Computed values

AgPAsN (C2), ordered, space group C2, 36% unlike pairs by rMS-RPBEl (remark: doubtful: it includes the strain energy of another functional's geometry) → formation energy per atom 0.23 eV/atom
BaSrPb (P4/nmm) by PET-OMat-S (machine-learned potential) → formation energy per atom -0.53 eV/atom
Rb<sub>2</sub>TlCl<sub>5</sub> (I4mm) by AM05 → formation energy per atom -1.31 eV/atom
WVSi<sub>3</sub>C<sub>5</sub> (P3m1) by GAM (remark: doubtful: it includes the strain energy of another functional's geometry) → formation energy per atom 0.45 eV/atom
HfSeTe (P2<sub>1</sub>/m) by MS0 (remark: doubtful: it includes the strain energy of another functional's geometry) → formation energy per atom -1.09 eV/atom
NbRuCu<sub>4</sub> (F-43m) by r²SCAN+rVV10 → formation energy per atom -0.03 eV/atom
Sc4FeCo (P4/mmm) by BEEF-vdW → formation energy per atom -0.19 eV/atom
BaZnCu<sub>2</sub>P<sub>2</sub> (P-3m1) by HSE06 (remark: doubtful: it includes the strain energy of another functional's geometry) → formation energy per atom -0.50 eV/atom
C<sub>10</sub>H<sub>8</sub>ClN<sub>3</sub> (P-1) by r²SCAN+D3(BJ) → formation energy per atom -0.07 eV/atom
MnPt<sub>4</sub>Ni<sub>3</sub> (I4/mmm) by RPA@PBEsol (remark: doubtful: it includes the strain energy of another functional's geometry) → formation energy per atom -0.23 eV/atom
Hf4Pt2In5 (P2/m) by PET-OMAD-S (machine-learned potential) → formation energy per atom -0.51 eV/atom
Sr<sub>2</sub>Pt<sub>4</sub>Si<sub>3</sub> (I-4m2) by PET-OMat-S (machine-learned potential) → formation energy per atom -0.87 eV/atom
Al<sub>7</sub>N<sub>2</sub>P<sub>5</sub> (I-4m2) by r²SCAN → formation energy per atom -0.79 eV/atom
NaHfPO<sub>5</sub> (C2/c) by r²SCAN (remark: doubtful: two programs disagree under PBEsol) → formation energy per atom -3.05 eV/atom
CaCoSn (P4/nmm) by PET-OMat-S (machine-learned potential) → formation energy per atom -0.31 eV/atom
SnPb<sub>4</sub>S<sub>3</sub>Se<sub>2</sub> (I4/mmm) by HSE06 → formation energy per atom -0.53 eV/atom